First-principles data

hybrid DFT (HSE06) predicts that Sc6YInO12 (#148) has a softest optical mode frequency at q = 0 (negative if unstable) of 116.6 cm⁻¹.
hybrid DFT (HSE06) gives Ni2AuSn2 (#156) (under 9 GPa) a softest optical mode frequency at q = 0 (negative if unstable) of 84.67 cm⁻¹.